Computed values

| Crystal | Symmetry | Theory | Result |
|---|---|---|---|
| O8P2Rb2U | P-3, No. 147 | r2SCAN+U | number of electrons in occupied 3p states per P atom 1.0; band center ε_3p − E_VBM of occupied P states -6.49 eV; number of electrons in occupied 2p states per O atom 5.0; band center ε_2p − E_VBM of occupied O states -4.22 eV |
| BaCa6Sr10 | P-31m, No. 162 | r²SCAN | number of electrons in occupied 5p states per Ba atom 6.0; barium 5p band centre (filled states only, Fermi level at zero) -14.67 eV |
| AgCa2F8La | I4/mmm, No. 139 | r²SCAN | number of electrons in occupied 4d states per Ag atom 10; band center ε_4d − E_VBM of occupied Ag states -0.40 eV; number of electrons in occupied 5d states per La atom 0.9; band center ε_5d − E_VBM of occupied La states -4.49 eV; number of electrons in occupied 4f states per La atom 0.2; band center ε_4f − E_VBM of occupied La states -3.58 eV |
| LaMg2Au2Zn2 | R-3m | r²SCAN | number of electrons in occupied 3d states per Zn atom 10; zinc 3d band centre (filled states only, Fermi level at zero) -7.47 eV |
| NiO2Se | C2, No. 5 | r2SCAN+U+rVV10 | number of electrons in occupied 3d states per Ni atom 8.4; band center ε_3d − E_VBM of occupied Ni states -2.80 eV; number of electrons in occupied 4p states per Se atom 2.8; band center ε_4p − E_VBM of occupied Se states -4.68 eV; number of electrons in occupied 2p states per O atom 4.8; band center ε_2p − E_VBM of occupied O states -4.21 eV |
| LiRb2Sb2Ti | Ibam, No. 72 | r2SCAN+rVV10 | number of electrons in occupied 5p states per Sb atom 4.4; band center ε_5p − E_VBM of occupied Sb states -1.62 eV |
| EuSe2O5 | P-1 | r²SCAN | number of electrons in occupied 2p states per O atom 4.7; oxygen 2p band centre (filled states only, Fermi level at zero) -4.48 eV |
| LiPdAl2 | Fm-3m | r²SCAN | number of electrons in occupied 4d states per Pd atom 9.3; palladium 4d band centre (filled states only, Fermi level at zero) -4.34 eV; number of electrons in occupied 3p states per Al atom 2.4; aluminum 3p band centre (filled states only, Fermi level at zero) -3.52 eV |
| In2LaSc2 | P4/mbm, No. 127 | r²SCAN | number of electrons in occupied 5s states per In atom 1.2; indium 5s band centre (filled states only, Fermi level at zero) -5.87 eV; number of electrons in occupied 5p states per In atom 2.5; indium 5p band centre (filled states only, Fermi level at zero) -2.06 eV |
| Nb2NiOsSn2 | I-42d, No. 122 | r²SCAN | number of electrons in occupied 5s states per Sn atom 1.3; band center ε_5s − E_VBM of occupied Sn states -8.02 eV; number of electrons in occupied 5p states per Sn atom 2.9; band center ε_5p − E_VBM of occupied Sn states -3.02 eV |
| U2CoC2H | Immm, No. 71 | r²SCAN | number of electrons in occupied 6d states per U atom 2.7; number of electrons in occupied 5f states per U atom 2.7; uranium 5f band centre (filled states only, Fermi level at zero) -0.95 eV; number of electrons in occupied 3d states per Co atom 7.7; cobalt 3d band centre (filled states only, Fermi level at zero) -2.40 eV; number of electrons in occupied 2p states per C atom 3.0 |
| RhI3 (rhodium(III) iodide) | C2/m, No. 12 | r2SCAN+rVV10 | number of electrons in occupied 4d states per Rh atom 8.0; band center ε_4d − E_VBM of occupied Rh states -2.33 eV; number of electrons in occupied 5p states per I atom 5.1; band center ε_5p − E_VBM of occupied I states -2.54 eV |